formula; symmetry; system; functional; result
Hf4SSe3Te4; Pm; -; r2SCAN+D3(BJ); "lattice constant a 6.658 Å; lattice constant b 3.852 Å; lattice constant c 13.12 Å"
Y8PtGe3Te4; R-3m; Lu substituting for Y (next to 3 Ge and 3 Te), 1 in 16; DFT-r2SCAN; "lattice constant a 8.442 Å; lattice constant c 21.34 Å; mean distance from the doped site to its 6 nearest neighbours 2.993 Å; change in volume per atom -0.387 %"
Hf3TaC2N2; Cmmm; -; DFT-r2SCAN; "lattice constant a 6.430 Å; lattice constant b 9.031 Å; lattice constant c 3.213 Å"
Zn2Cd3S3Se2; No. 44; -; DFT-r2SCAN; "lattice constant a 4.056 Å; lattice constant b 4.078 Å; lattice constant c 29.24 Å"
BiInS2; No. 12; -; DFT-r2SCAN; "lattice constant a 17.02 Å; lattice constant b 3.763 Å; lattice constant c 6.535 Å; density 6.204 g/cm³; mean distance to the nearest neighbour 2.642 Å; β of the conventional cell 97.11 °"
Ru6YAs4; No. 187; Pb_As (9-fold site), sublattice concentration 1/12; DFT-r2SCAN; "lattice constant a 7.198 Å; lattice constant c 3.848 Å; mean distance from the doped site to its 9 nearest neighbours 2.673 Å; change in volume per atom 2.480 %"
YB4; No. 127; Mo_Y, sublattice concentration 1/8; DFT-r2SCAN; "lattice constant a 7.075 Å; lattice constant c 4.007 Å; mean distance from the doped site to its 18 nearest neighbours 2.832 Å; change in volume per atom -1.071 %"
Co2Mn3; No. 12; -; DFT-PBEsol; "lattice constant a 7.608 Å; lattice constant b 3.454 Å; lattice constant c 5.394 Å; density 9.299 g/cm³; mean distance to the nearest neighbour 2.406 Å; β of the conventional cell 134.6 °"
In4Se3S2; C2/m; Sb substituting for Se (5-fold site), 16.7% Sb; DFT-r2SCAN; "lattice constant a 13.48 Å; lattice constant b 4.003 Å; lattice constant c 10.02 Å; mean distance from the doped site to its 5 nearest neighbours 2.915 Å; change in volume per atom 1.922 %"
Hf3Ta2C5; C2/m; -; DFT-r2SCAN; "lattice constant a 5.583 Å; lattice constant b 3.224 Å; lattice constant c 13.32 Å"
Fe6BSi2; No. 157; -; DFT-r2SCAN; "lattice constant a 6.158 Å; lattice constant c 2.930 Å"
scheelite-type MoBaO4; No. 88; Rh_Mo, sublattice concentration 1/4; DFT-PBEsol; "lattice constant a 5.566 Å; lattice constant c 12.68 Å; mean distance from the doped site to its 4 nearest neighbours 1.787 Å; change in volume per atom 0.079 %"